A15 V3Ni, point defect W_Ni, substitution level 1/8
functional: vdW-DF-cx
average DOS within approximately ±0.4 eV of the Fermi level: 1.223 states/eV per atom

Au5Al (P-62m), point defect H_i×, 36-atom supercell
functional: r2SCAN meta-GGA
average DOS within approximately ±0.4 eV of the Fermi level: 0.285 states/eV per atom

ScPd2Ga (Fm-3m)
functional: WC
average DOS within approximately ±0.4 eV of the Fermi level: 0.514 states/eV per atom

Au8InSn2 (C2/m)
functional: DFT (PBEsol)
average DOS within approximately ±0.4 eV of the Fermi level: 0.340 states/eV per atom

Mg14ZrAl (Amm2), point defect Pb_Mg (site 5 of 7), substitution level 1/28
functional: r²SCAN+rVV10
average DOS within approximately ±0.4 eV of the Fermi level: 0.447 states/eV per atom

Sr2MgIr4Sb3 (P-4m2), neutral Mg-on-Sb antisite (4-fold site), 30-atom cell
functional: MS-PBEl
average DOS within approximately ±0.4 eV of the Fermi level: 0.484 states/eV per atom

Au7Cu2 (P-62m), point defect Hg_Au (12-fold site), substitution level 1/21
functional: r2SCAN meta-GGA
average DOS within approximately ±0.4 eV of the Fermi level: 0.289 states/eV per atom

Ca3Ag2Zn (Cmmm)
functional: DFT (PBEsol)
average DOS within approximately ±0.4 eV of the Fermi level: 0.704 states/eV per atom

Pd2Au7 (P-31m), point defect Ag_Au (next to 6 Au and 6 Pd), substitution level 1/21
functional: HISS
average DOS within approximately ±0.4 eV of the Fermi level: 0.237 states/eV per atom

Hf4BiAsP2 (P-6m2)
functional: r²SCAN+SOC
average DOS within approximately ±0.4 eV of the Fermi level: 0.248 states/eV per atom

Ta2NbC3 (P-3m1), point defect V_C× (site 3 of 3), 48-atom supercell
functional: r2SCAN meta-GGA
average DOS within approximately ±0.4 eV of the Fermi level: 0.326 states/eV per atom

Pd3Au4Bi (I4/mmm), point defect V_Au×, 32-atom supercell
functional: SOGGA
average DOS within approximately ±0.4 eV of the Fermi level: 0.537 states/eV per atom

HfTa2TiSe8, point defect Br_Se (site 1 of 8) in a sheet, substitution level 1/32
functional: r2SCAN meta-GGA
average DOS within approximately ±0.4 eV of the Fermi level: 0.324 states/eV per atom

MgIr2O6 (P4_2/mnm), point defect V_Ir×, 36-atom supercell
functional: HSEsol
average DOS within approximately ±0.4 eV of the Fermi level: 0.223 states/eV per atom

Ca4Cu (P-1), point defect V_Ca× (10-fold site), 30-atom supercell
functional: r2SCAN meta-GGA
average DOS within approximately ±0.4 eV of the Fermi level: 0.892 states/eV per atom

A15 Ta3Sn, point defect Cr_Sn, substitution level 1/8
functional: GAM
average DOS within approximately ±0.4 eV of the Fermi level: 0.921 states/eV per atom

Mg2Rh5GaB2 (P4/mbm), Cd substituting for Ga, 1 in 4
functional: HSE06 hybrid DFT
average DOS within approximately ±0.4 eV of the Fermi level: 0.230 states/eV per atom

Ti3Zn2O (P4132), Ga substituting for Zn, 1 in 8
functional: HSE06 hybrid DFT
average DOS within approximately ±0.4 eV of the Fermi level: 0.598 states/eV per atom

LaRuIrAs2 (I-4m2)
functional: HSE06 hybrid DFT
average DOS within approximately ±0.4 eV of the Fermi level: 0.357 states/eV per atom

Sc10FeRu (P-1)
functional: HISS
average DOS within approximately ±0.4 eV of the Fermi level: 0.701 states/eV per atom
alloy formation enthalpy from the C2/m parent compounds Sc5Fe and Sc5Ru: 1.425 meV/atom

Sc3Ru2Ni (P4/mmm), point defect H_i×, 24-atom supercell
functional: DFT (PBEsol)
average DOS within approximately ±0.4 eV of the Fermi level: 0.454 states/eV per atom

MnNb5Ge2 (P-4m2)
functional: DFT (PBEsol)
average DOS within approximately ±0.4 eV of the Fermi level: 0.808 states/eV per atom
VRH shear modulus G: 94.99 GPa
Young's modulus (Voigt–Reuss–Hill average): 245.7 GPa
maximum zone-centre phonon frequency ω_max of the modelled cell: 282.8 cm⁻¹
alloy formation enthalpy from the Pm-3n parent compounds Mn3Ge and Nb3Ge: -16.35 meV/atom
isotropic Poisson ratio (VRH): 0.293

BaMg9Al3 (P-1)
functional: r²SCAN-L
average DOS within approximately ±0.4 eV of the Fermi level: 0.402 states/eV per atom

Ta16Cu2Au2AlGa3 (I422)
functional: DFT (PBEsol)
average DOS within approximately ±0.4 eV of the Fermi level: 0.674 states/eV per atom
alloy formation enthalpy from the P422 parent compounds Ta8CuAuGa2 and Ta8CuAuAl2: 5.216 meV/atom